Calculated properties

MgCu2VO4 (P-6m2) (-1% biaxial strain in the (0001) plane) was studied in AM05+U (remark: doubtful), where its density of electronic states g(E) within roughly 0.2 eV on either side of the Fermi level equals 0.108 states/eV per atom. tetragonal Zr2Si (I4/mcm, no. 140) (+4.5% (001) biaxial strain) was studied in revPBE, where its density of electronic states g(E) within roughly 0.2 eV on either side of the Fermi level equals 0.454 states/eV per atom. A nanosheet of YCl was studied in PBE+SOC, where its density of electronic states g(E) within roughly 0.2 eV on either side of the Fermi level equals 1.567 states/eV per atom. TiVGe2Si2 (F222) was studied in r²SCAN, where its density of electronic states g(E) within roughly 0.2 eV on either side of the Fermi level equals 0.338 states/eV per atom. Within LDA, anti-CdI2-type Ti2O (P-3m1, no. 164) is found to have a density of electronic states g(E) within roughly 0.2 eV on either side of the Fermi level of 0.363 states/eV per atom and an average vF of 3.541 10⁵ m/s. tetragonal Fe5Co2PdNi2 (P4/mmm, no. 123) (6 GPa) was studied in LDA (VWN), where its density of electronic states g(E) within roughly 0.2 eV on either side of the Fermi level equals 1.159 states/eV per atom, its spin polarization near the Fermi level equals -73.26 % and its max. atomic spin moment ms equals 2.800 μB. monoclinic Sn3Te2 (P2_1/m, no. 11) was studied in PBE, where its density of electronic states g(E) within roughly 0.2 eV on either side of the Fermi level equals 0.348 states/eV per atom. Within PBE, orthorhombic HfTi3 (Imm2, no. 44) (under uniaxial strain of +1.2% in the [100] direction) is found to have a density of electronic states g(E) within roughly 0.2 eV on either side of the Fermi level of 1.072 states/eV per atom and an average vF of 2.612 10⁵ m/s.